{"compound": "am-HfO2 with a surface F concentration of 6.7 at./nm²", "system": "C atom (bonded to 2 C and O) of intact adsorbed hexafluoroacetylacetone (enol), at a coverage of 0.84/nm²", "method": "HSE06 ΔSCF on r2SCAN+rVV10 geometries", "remark": "not checked against measurements; one small patch, and a learned potential made the glass; the surface is metastable, as it has a lower form; a bond of the surface opens", "ΔE_B(C 1s) vs. C bonded to O and 2 C in Hhfac(g) (heavy-neighbor distances 1.23, 1.43 and 1.54 Å) [eV]": -1.80}
{"compound": "α-cristobalite SiO2(101) with 4.9 single silanols per nm²", "system": "C atom (in C3H7O2V; bonded to 3 H and C; one of 2 alike) of the adsorbed product of the step O-VO(OiPr)2* + H → O-VO(OiPr)* + iPrOH (earlier: VO(OiPr)3 binds at O-H and loses OiPr as iPrOH), coverage 0.61 per nm²", "method": "HSE06 ΔSCF on r2SCAN+rVV10 geometries", "remark": "not checked against measurements; the product may have lower forms", "core-level C 1s binding-energy shift (relative to C bonded to 3 H and C in gaseous VO(OiPr)3) [eV]": -0.39}
{"compound": "bare Mo(110) surface", "system": "C atom (bonded to H and 2 C, and to 2 Mo of the surface) of intact adsorbed NiCp2, at a coverage of 0.89/nm²", "method": "r2SCAN ΔSCF on r2SCAN+rVV10 geometries", "remark": "not checked against measurements; partly dissociated, with a bond stretched by over 18%; at best metastable, as a reacted form is lower", "C 1s BE shift from C with 4 bonded H neighbors in CH4 vapor (WF of the adsorbate-free surface added) [eV]": -2.12, "C 1s binding-energy shift excluding final-state relaxation, with the pre-adsorption surface work function added (reference: C bonded to 4 H in gas-phase CH4) [eV]": 2.21, "final-state (FS) term of the C 1s CLS (ref. C bound to 4 H in CH4 gas, adsorbate-free surface WF added) [eV]": -4.33}
{"compound": "OH-terminated m-ZrO2(-111) (4.5 bridging OH nm⁻²)", "system": "C atom (in C7H12NZr; bonded to H, 2 C and Zr; one of 5 alike) of the adsorbed product of the step O-Zr(C5H5)(NMe2)2* → O-ZrH(C5H5)(NMe2)* + MeN=CH2 (earlier: ZrCp(NMe2)3 binds at O-H and loses NMe2 as HNMe2), at a coverage of 0.75/nm²", "method": "PBEsol ΔSCF on r2SCAN+rVV10 geometries", "remark": "not checked against measurements; the product may have lower forms", "C 1s ΔBE relative to C bonded to H, 2 C and Zr in gaseous CpZr(NMe2)3 [eV]": -0.57}
{"compound": "bare Ru(0001) surface", "system": "C atom (bonded to H and 2 C, and to Ru of the surface; C-C 1.44 to 1.46 Å, C-surface Ru 2.24 Å) of intact adsorbed Ru(acac)3, at a coverage of 0.63/nm²", "method": "RPBE ΔSCF on r2SCAN+rVV10 geometries", "remark": "not checked against measurements; partly dissociated, with a bond stretched by over 18%", "C 1s BE shift from C with 4 bonded H neighbors in CH4 vapor (WF of the adsorbate-free surface added) [eV]": -1.71}
{"compound": "Ge(100)-(2×1):H with H–Ge–Ge–H dimers", "system": "C atom (in C6H14N; bonded to 3 H and C; one of 4 alike) of the adsorbed product of the step Ge-H* + SiH3(NiPr2) → Ge-NiPr2* + SiH4, at a coverage of 0.78/nm²", "method": "r2SCAN ΔSCF on r2SCAN+rVV10 geometries", "remark": "not checked against measurements; the product may have lower forms", "ΔE_B(C 1s) relative to C coordinated by 3 H and one C in SiH3(NiPr2) gas [eV]": -1.23, "C 1s chemical shift in the initial-state approximation, referenced to carbon bonded to 3 H and one C in the free SiH3(NiPr2) molecule [eV]": 0.24, "ΔBE_final-state(C 1s) vs. C bonded to 3 H and C in SiH3(NiPr2)(g) [eV]": -1.47}
{"compound": "bare W(110) surface", "system": "C atom (bonded to H and 2 C, and to W of the surface; one of 2 alike) of intact adsorbed Pt(MeCp)Me3, at a coverage of 0.88/nm²", "method": "RPBE ΔSCF on r2SCAN+rVV10 geometries", "remark": "not checked against measurements; partly dissociated, with a bond stretched by over 18%; at best metastable, as a reacted form is lower", "core-level C 1s binding-energy shift (relative to C bonded to H, 2 C and Pt in gaseous Pt(MeCp)Me3, C-C 1.43 Å, C-Pt 2.33 Å, after adding the adsorbate-free surface's work function) [eV]": -1.55}
{"compound": "bare Cu(111)", "system": "C atom (in C6H18N3Sn; bonded to 3 H and N; one of 6 alike) of reacted Sn(NMe2)4 (split into C6H18N3Sn (on Cu) and C2H6N (on Cu)), coverage 0.67 per nm²", "method": "PBEsol ΔSCF on r2SCAN+rVV10 geometries", "remark": "not checked against measurements; other products may be lower", "Fermi-referenced carbon 1s binding energy plus the adsorbate-free surface's work function, minus the 1s binding energy of carbon bonded to 3 H and N in gaseous Sn(NMe2)4 [eV]": -1.12}
{"compound": "hydroxylated alpha-phase Al2O3 (0001) with 15.3 × 10¹⁴ bridging OH groups per cm²", "system": "C atom (in a molecule with no bond to the surface; bonded to 3 H and C; one of 2 alike) of intact adsorbed Ru(EtCp)2, at a coverage of 0.73/nm²", "method": "r2SCAN ΔSCF on r2SCAN+rVV10 geometries", "remark": "not checked against measurements", "core-level C 1s binding-energy shift (relative to C bonded to 3 H and C in gaseous Ru(EtCp)2) [eV]": -0.97, "initial-state part of the C 1s shift (relative to C bonded to 3 H and C in gaseous Ru(EtCp)2) [eV]": -0.12, "final-state (screening) part of the C 1s shift (relative to C bonded to 3 H and C in gaseous Ru(EtCp)2) [eV]": -0.85}